Simulation summary

PBE run on La2RhI2 (R-3m) finished: computed bandgap energy = 0.00 eV
r2SCAN+D4 run on ScBr3 (R-3) finished: computed bandgap energy = 3.35 eV; vs observed: optical gap 3.5 eV (p to d band edge, approximate, optical absorption)
r2SCAN run on K4Mn3NiP4 (P-42m) finished: computed bandgap energy = 0.00 eV
HSE06 run on SrHfGeO5 (C2/c) finished: computed bandgap energy = 5.49 eV
HSE06 run on KLiSc2Te4 (R-3m) finished: computed bandgap energy = 1.38 eV
HSE06 run on Li2BeC (P63/mmc) finished: computed bandgap energy = 0.00 eV
r2SCAN+rVV10 run on Cs2AgNbS4 (Fddd) finished: computed bandgap energy = 2.15 eV
r2SCAN run on NaLiCrO4 (Cmcm) finished: computed bandgap energy = 2.96 eV
r2SCAN run on Tl2Mo6Te3S3 (P-6) finished: computed bandgap energy = 0.00 eV
HSE06 run on Rb2SnTeO6 (P-31c) finished: computed bandgap energy = 4.30 eV
r2SCAN+rVV10 run on Rb2SCl6 (Fm-3m) finished: computed bandgap energy = 2.18 eV
r2SCAN run on ordered CaCd1.5Zn0.5 (P63/mmc) finished: computed bandgap energy = 0.00 eV
r2SCAN run on CaPbF6 (Fm-3m) finished: computed bandgap energy = 4.52 eV
r2SCAN run on Eu3Pb (Pm-3m) finished: computed bandgap energy = 0.00 eV
r2SCAN run on NiSe (P63/mmc) finished: computed bandgap energy = 0.00 eV
an optimally tuned hybrid with spin-orbit coupling run on MgAl2Te4 (P-42m) finished: computed bandgap energy = 2.66 eV